DFT results

Within r2SCAN+rVV10, arsenic monosulfide [Fm-3m, #225] (remark: doubtful: it includes the strain energy of another functional's geometry) is found to have an energy per atom referenced to the C2/c structure of 404.2 meV/atom. Within r2SCAN meta-GGA, silver antimony sulfide [I41/amd, #141] is found to have an energy per atom referenced to the C2/c structure of 76.24 meV/atom. KAlTe2 [P42/m, #84] was studied in AM05 (remark: doubtful: it includes the strain energy of another functional's geometry), where its energy per atom referenced to the C2/c structure equals 51.34 meV/atom.